r²SCAN gives Er2(SeO3)3 (erbium selenite) [P-1, No. 2] (at 300 K) a κ_L along a of 2.4 W/m-K, a κ_L along b of 1.8 W/m-K and a lattice thermal conductivity along [001] of 1.8 W/m-K.

r2SCAN+rVV10 gives KGe3As3 [Pnma, No. 62] (at 300 K) a lattice thermal conductivity κ_L of 2.4 W/m-K, an isotopically pure lattice thermal conductivity of 2.5 W/m-K, a lattice thermal conductivity at a grain size of 100 nm of 1.8 W/m-K, a phononic thermal diffusivity of 1.6 mm²/s, a ρc_v of 1.54 MJ/(m³ K) and a C_v-weighted anharmonic phonon linewidth as % of frequency of 1.3.